DFT results

[r²SCAN+rVV10] HgInS₆ScSn in P2/c, no. 13, (101̄) facet: specific surface energy = 0.46 J/m^2